LDA on r²SCAN+rVV10 geometries predicts that a wurtzite AlN(0001) film sandwiched between two Pt(111) electrodes under short-circuit boundary conditions (8 cation planes thick, fcc Pt strained to fit the film, abrupt single-domain model, with 1/3 N removed and 1/3 O added for each outermost cation at its top interface, polarized toward the top interface) (remark: not checked against measurements; an electrode reconstructed; an electrode reconstructed in the reference capacitor; includes any change in the interface's reconstruction) has an energy change from the stoichiometric interface (relative to N2 and O2 at 0 K, uncorrected) of -3.23 eV per N replaced.

r²SCAN+rVV10 gives an O atom (in a molecule with no bond to the surface; bonded to H and C; donating an H bond to O) of intact adsorbed tBuCOOH on α-cristobalite SiO$_{2}$(101) surface with 2.4 OSi(CH3)3 and 2.4 OH groups per nm² (surface coverage 0.61 nm⁻²) (remark: one of several forms of this termination; at best metastable, as a reacted form is lower) a bond length O-H of 0.98 Å, a bond length O-C of 1.34 Å, a hydrogen-bond length from H to its acceptor (donated to O) of 1.82 Å and a height above the adsorbate-free surface's top heavy atom of -0.6 Å.

ωB97X-D3(BJ) gives the transition state of the gas-phase ligand exchange HfH2F2 + SiH4 → HfH3F + SiH3F (singlet path) a Hf-F distance (breaking bond) of 2.18 Å, a Hf-F Mayer bond order (breaking bond) of 0.37, a Si-H distance (breaking bond) of 1.70 Å, a Si-H Mayer bond order (breaking bond) of 0.50, a Hf-H distance (forming bond) of 1.97 Å and a Hf-H Mayer bond order (forming bond) of 0.44.

rev-vdW-DF2 with HSE06 band edges gives Sn on Se's site in Zn4SeS3 (P-43m) (an ordered alloy, with the pure elements as reservoirs) (remark: not checked against measurements) a formation energy with Fermi level in mid gap of 4.21 eV and a most stable charge with Fermi level in mid gap of 0.00 e.

HSE gives the Ta$_\text{Zr}$–V$_\text{O}$ center in monoclinic zirconia (P2$_{1}$/c, no. 14) (lowest-energy structure taken separately for each charge) (remark: the supercell may bias an open shell's anisotropy; not checked against measurements) a change in formation energy at a hydrostatic volume change of -1.5% (charge 0) of -85 meV, a change in formation energy at a hydrostatic volume change of +1.5% (charge 0) of 80 meV, a change in formation energy at -2% biaxial strain in the (001) plane (charge 0) of -145 meV, a change in formation energy at +2% biaxial strain in the (001) plane (charge 0) of 53 meV, a change in formation energy at -1% strain under uniaxial stress along [100] (charge 0) of -21 meV and a change in formation energy at +1% strain under uniaxial stress along [100] (charge 0) of 18 meV.

r²SCAN predicts that Cl bound to the Nb vacancy in diniobium nitride (P$\bar{3}$1m, no. 162) (Cl adjacent to 5 Nb and 4 N) (remark: rough, from a coarse k-mesh) has a relaxation volume of 3.7 Å³.

B3LYP-D4/C-PCM predicts that the first transition state of the OH⁻ (with N(CH$_{3}$)$_{4}$⁺) cleavage of the Si-N bond in Si(CH$_{3}$)(OH)$_{2}$-NHSiH$_{3}$, a cluster model of SiCN, in water (3 further explicit waters, etchant at 1 mol/L, its parts already together, associative path; at this point: Si-O forms and H transfer) has a Si-N distance (bond to the leaving group) of 1.730 Å, a magnitude of the imaginary frequency of 142 cm-1, a Si-O distance (forming bond) of 2.428 Å and an angle between the forming bond and the bond to the leaving group of 80 degrees.

ωB97M-V//r²SCAN+rVV10 gives the reaction SiH2(NEt2)2 → SiH2(NEt2)* + NEt2* (dissociative adsorption) on uncovered monoclinic HfO$_{2}$($\bar{1}$11) (surface cell area 1.31 nm²) (remark: not checked against measurements) an adsorption energy before reaction (negative if bound) of -2.12 eV, a reaction energy (from the separated reactants to the product) of -1.98 eV and a reaction energy (from the separated reactants to the product, at the best site found) of -2.60 eV.

LC-ωPBE-D3(BJ)/SMD//B3LYP-D4 predicts that aqueous-phase scission of the silicon–nitrogen bond in SiF$_{3}$-N(CH$_{3}$)SiH$_{3}$ (a molecular model for SiCN) by the HF$_{2}$⁻ ion (1 M etchant, 3 more waters treated explicitly, associative channel) (remark: this method missed its lab check; ωB97M-V's Si-N barriers are far below those from measured etch rates) has a Gibbs energy barrier at 25 °C (largest rise from the reactants or any minimum reached first) of 37.8 kJ/mol and a log10 of the Eyring rate per bond in s⁻¹ (25 °C, 1 mol/L of etchant) of 6.2.

r²SCAN+rVV10 gives initially bare diamond(100), with symmetric dimers (2×1), after adsorbing 15.8 HF per nm² (1.01 nm² cell) (remark: r2SCAN+rVV10's magnetism here may be an artefact; this method missed its lab check on level shifts) a shift of the vacuum level from the unmodified surface (against the potential deep in the slab) of 0.13 eV.

ωB97X-D3(BJ) predicts that the pre-reactive complex for the oxidative addition reaction CoH(PF$_{3}$)$_{3}$ + SiH$_{2}$Cl$_{2}$ → CoH$_{2}$(SiHCl$_{2}$)(PF$_{3}$)$_{3}$ in the gas phase (S = 0) has a Si-H distance (bond that the reaction breaks) of 1.47 Å, a Si-H Mayer bond order (bond that the reaction breaks) of 0.95, a Co-Si distance (bond that the reaction forms) of 3.41 Å, a Co-Si Mayer bond order (bond that the reaction forms) of 0.05, a Co-H distance (bond that the reaction forms) of 3.54 Å and a Co-H Mayer bond order (bond that the reaction forms) of 0.00.

ωB97M-V/SMD//B3LYP-D4 gives the aqueous cleavage of the Si-Ge bond of Si(OH)3-Ge(SiH3)3 (a cluster model of SiGe) by HF2⁻ (3 further explicit waters, etchant at 1 mol/L, associative path) (remark: this method missed its lab check; the change with temperature is unreliable; ωB97M-V's barriers for Ge and SiGe are far above those from measured etch rates) a Gibbs energy barrier at 80 °C (largest rise from the reactants or any minimum reached first) of 59.2 kJ/mol and a log10 of the Eyring rate per bond in s⁻¹ (80 °C, 1 mol/L of etchant) of 4.1.

harmonic transition-state theory on rev-vdW-DF2 predicts that the reaction CH3CH(CH3)OH* → CH3CH(CH3)O* + H* on Ru(0001) precovered with 1.3 cod per nm² (1.59 nm² cell, cod: 1,5-cyclooctadiene) (remark: this method missed its lab check on clean surfaces' barriers; may be too fast, as any rise to the separated fragments isn't counted) has a log10 of the forward rate constant in s⁻¹ (200 °C) of 9.3, a log10 of the forward rate constant in s⁻¹ (300 °C) of 10.0 and a log10 of the forward rate constant in s⁻¹ (400 °C) of 10.4.

HSE gives an Al atom (bonded to 1 F at 1.79 Å, 3 O at 1.83 to 1.90 Å and 1 As at 2.51 Å; bonded to the added F; 1.6 Å into the amorphous Al2O3 from the interface) at an As dangling bond (backed by two Ga and one In) with added F (charge -2; 0.7 Å into the amorphous Al2O3 from the interface) in a stack of Al$_{2}$O$_{3}$/In$_{0.5}$Ga$_{0.5}$As(110) stack (remark: one small model of the interface; the alloy is an ordered stand-in; the passivant doesn't stay bonded at the defect; the defect has rebonded away from its first site) an intrinsic-atomic-orbital (IAO) charge of Al (ground state) of 1.20 e.

r²SCAN on r²SCAN+rVV10 geometries gives one N2 molecule in amorphous Ga2O3 (at one cell's lowest site, centred 2.36 Å from the nearest atom of the undisturbed glass, closest contact N to O 2.37 Å) (remark: not checked against measurements; a learned potential made the glass) a solution energy (from the free gas, negative if bound) of 1.15 eV.

RPBE//rev-vdW-DF2 gives the surface reaction AlF(ads) + H(ads) → Al(ads) + HF(ads) on Rh(100) (remark: no saddle was found on the path; the top lies below the separated reactants or products) an energy of the proposed path's top above the separately adsorbed reactants of 1.99 eV.

r²SCAN+rVV10 on rescaled rev-vdW-DF2 geometries gives the outward P diffusion step at the CoSi$_{2}$(110) surface terminated by Co and Si (phosphorus at 1.2 atoms/nm², resurfacing from the most favorable site at most 2.15 Å deep to the most favorable surface site) (remark: not checked against measurements; the saddle leads to a state with a displaced host atom; not the effective barrier, as the route passes a lower minimum that would trap the atom) an energy of the saddle point relative to the starting site (without zero-point energy) of 0.13 eV.

optB88-vdW//rev-vdW-DF2 predicts that Al–Cl bond cleavage in Al(N(CH$_{3}$)$_{2}$)2Cl* to give Al(N(CH$_{3}$)$_{2}$)2* and Cl* on the Al-terminated (100) surface of NiAl (remark: the same calculation in rev-vdW-DF2 missed its lab check) has an activation barrier from the adsorbed reactant of 0.75 eV and an energy of the transition state relative to the gas-phase reactant of -2.93 eV.

HSE predicts that H_i defect in amorphous In-Ga-Zn oxide, cation ratio In:Ga:Zn = 1:4:1 (174-atom supercell, sample 8, E$_{F}$ at the CBM, referenced to ½H$_{2}$) (remark: a learned potential made the glass; the activation energy is too high, to judge by measurements) has a lowest formation energy plus long-range migration barrier (charge +1) of 0.79 eV.

HSE predicts that the La$_\text{Zr}$–N$_\text{O}$ center in zirconium silicate (I4$_{1}$/amd, no. 141) (charge 0, spin 1, about Cs symmetry, nucleus: N with 1 Si at 1.79 Å, 1 Zr at 2.29 Å and 1 La at 2.67 Å, part of the defect and with the most spin) (remark: the ground state is unsure) has an isotropic ¹⁴N hyperfine coupling a of 21.0 MHz, an axial ¹⁴N hyperfine coupling b (A∥ = a + 2b) of -20.9 MHz, a quadrupole coupling eQVzz/h of ¹⁴N of -5.26 MHz, a field-gradient asymmetry η of 0.03, a net spin on the atom (in its Voronoi cell) of 1.695 electrons and a net s spin on the atom (in its PAW sphere) of 0.037 electrons.

HSE predicts that Co on Hf's site in HfSiO4 (I41/amd) (charge -2, spin 3/2, about Cs symmetry, nucleus: O with 1 Si at 1.60 Å and 1 Hf at 2.03 Å, 2.33 Å from the atom with the most spin, mean of 2 alike) has a principal ¹⁷O hyperfine value (smallest in size) of -3.91 MHz, a principal ¹⁷O hyperfine value (middle in size) of -4.20 MHz, a principal ¹⁷O hyperfine value (largest in size) of -9.57 MHz and a core-polarization part of the isotropic ¹⁷O hyperfine coupling of 0.91 MHz.

LAK on r²SCAN geometries gives an O atom (bonded to 2 Ga and 1 Zn at 1.80 to 2.13 Å) in amorphous gallium-zinc oxide (5:1 Ga:Zn) (non-defective cell, melt-quench realization 4) (remark: such values missed their lab check; a learned potential made the glass) a quadrupole coupling C_Q of ¹⁷O of 5.41 MHz.

r²SCAN + T-matrix and Boltzmann transport gives the point defect Si$_\text{N}$ in wurtzite aluminum nitride (P6$_{3}$mc, no. 186) (defect charge +1, spin moment 2 μ$_{B}$, concentration 1·10²⁰ cm⁻³, neglecting scattering by free electrons and holes) (remark: this method missed its lab check on dopants that give free carriers; the defect's scattering is probably a little low; leaves out scattering by the defect's spin or reorientation) a mean phonon-defect scattering rate from the force-constant change alone (2 THz) of 8.0 ns⁻¹, a mean phonon-defect scattering rate from the force-constant change alone (3 THz) of 84 ns⁻¹, a mean phonon-defect scattering rate from the force-constant change alone (4 THz) of 320 ns⁻¹, a mean phonon-defect scattering rate from the force-constant change alone (6 THz) of 220 ns⁻¹, a mean phonon-defect scattering rate from the force-constant change alone (8 THz) of 180 ns⁻¹ and a mean phonon-defect scattering rate from the force-constant change alone (12 THz) of 180 ns⁻¹.

r²SCAN predicts that an In atom (with a share of the trapped electrons; neighbours O at 2.18, 2.20, 2.35 and 2.49 Å; nearest metal In at 2.78 Å; 4.08 Å from the defect) at interstitial H (charge -1; as a hydroxyl; nearest metals Ga at 2.3 Å, Ga at 2.5 Å, Ga at 2.5 Å, Ga at 2.6 Å and In at 3.0 Å) in amorphous indium-gallium oxide (1:2 In:Ga) (remark: not checked against measurements; a learned potential made the glass; metals trap two of the electrons, and in HSE06 such forms are almost never as stable as charge +1; includes a lasting rearrangement of the glass; without the cell's charged background, about 0.2 eV higher per unit of positive charge; with the core hole its sign may differ) has an initial-state In 1s binding-energy shift (relative to its element's mean in the defect-free film) of 0.10 eV and an initial-state In 1s binding-energy shift (relative to the same atom without the defect) of 0.04 eV.

PBEsol (partly with r²SCAN force constants) + T-matrix gives the point defect W$_\text{Si}$ in 4H-silicon carbide (4H structure, k site of the Si sublattice, charge state 0, 2S = 2) (remark: not checked against measurements; leaves out scattering by the defect's spin or reorientation; from a small supercell, whose images affect the defect strongly) a lowest resonant phonon-scattering frequency (sharp or broad, from the scattering phase shifts) of 2.5 THz.

r²SCAN predicts that Br bound to the Sc vacancy in scandium trialuminide (Pm$\bar{3}$m, no. 221) (Br coordinated by 12 Al) has a vibrational energy ħω of Br in the fixed host (lowest of three modes) of 14 meV, a vibrational energy ħω of Br in the fixed host (middle of three modes) of 14 meV and a vibrational energy ħω of Br in the fixed host (highest of three modes) of 14 meV.

r²SCAN with HSE06 band edges gives the point defect Re$_\text{Ga}$ in luzonite-type Ga$_{0.75}$Al$_{0.25}$As (alloy with an ordered atomic arrangement) a zero phonon line (electron capture at charge +1) of 1.20 eV, a relaxation energy (electron capture at charge +1) of 0.08 eV and an emission width at 300 K (electron capture at charge +1) of 0.15 eV.

r²SCAN with half a core hole gives an O atom (of a hydroxyl; neighbours Ga at 1.93 Å (which has 4 O), Zn at 2.05 Å (4 O), In at 2.24 Å (6 O); H at 0.980 Å; 0.98 Å from the defect) at interstitial H (charge +1; as a hydroxyl; nearest metals Ga at 2.4 Å, Zn at 2.6 Å, In at 2.7 Å, Ga at 2.8 Å and In at 2.9 Å) in amorphous phase of In-Ga-Zn-O with 2:2:1 cation stoichiometry (convolved with a 1 eV broadening function, energies calibrated on the observed peak of ZnO) (remark: not checked against measurements; a learned potential made the glass) a peak cross-section of the O K-edge absorption (the only peak) of 1.97 Mb.

HSE gives C on Al's site in α-Al2O3 (R-3c) (net spin 2 μB at charge +3 and 1 μB at charge +2) (remark: from an extrapolated curve; such barriers missed their lab check, and real ones can be far lower) a Marcus capture barrier (hole capture at charge +2) of 0.19 eV.

transition-state theory on r²SCAN+rVV10 predicts that the reaction Mg-O + NH3 → Mg-NH2 + H-O of one molecule with one Mg-O bond in MgSiO$_{3}$ (amorphous) (a single bond of length 1.91 Å selected for low TS energy, target Mg bound to 5 O, departing O bound to 1 Si plus 2 Mg at 88° and 170° from the bond) (remark: not checked against measurements; a learned potential made the glass; other bonds change too; may be several orders of magnitude too high; the search is unsure in glasses with a metal; the attacked bond doesn't fully break; no tunnelling or back reaction) has a log10 of the rate per bond in s⁻¹ (in equilibrium with the gas at 1 bar, 25 °C) of -6.3.

rev-vdW-DF2 gives Cu 6-atom cluster on dimerized Si(100)-(2×1) carrying a single Cl on every dimer atom (lowest-energy geometry found, no chemical reaction with the support) (remark: the same calculation in r2SCAN+rVV10 missed its lab check; an atom lies within the surface; includes the cost of raising sunken adatoms to the surface; a larger cell may hold a lower, longer shape; rests on an intact structure that is metastable against reacting with the surface; a cluster changed between flat and heaped in this method; the flat form isn't level) a binding energy per atom against isolated adatoms (positive if bound) of 0.60 eV and an energy to detach one atom as an isolated adatom of 0.68 eV.

ωB97X-D3(BJ) gives the transition state of the gas-phase addition OsO4 + BCl3 → OsO3(BCl2O)Cl (singlet path, step 1 of 2) a magnitude of the imaginary frequency of 123 cm-1 and a total Hirshfeld charge on the first reactant's atoms of 0.25 e.